r2SCAN+rVV10 gives K2CaMgSb2 (P-4m2) a K phonon band center of 94 1/cm, a Ca phonon band center of 192 1/cm, a Mg phonon band center of 187 1/cm and a Sb phonon band center of 92 1/cm. DFT (r2SCAN) predicts that BaSn2 (P-3m1, No. 164) has a Ba phonon band center of 75 1/cm and a Sn phonon band center of 105 1/cm. r2SCAN+rVV10 gives GaAlSb2 (P-4m2, No. 115) a Ga phonon band center of 162 1/cm, an Al phonon band center of 282 1/cm and a Sb phonon band center of 126 1/cm. r2SCAN+rVV10 gives CaMn2Sb2 (P-3m1, No. 164) a Ca phonon band center of 154 1/cm, a Mn phonon band center of 153 1/cm and a Sb phonon band center of 115 1/cm.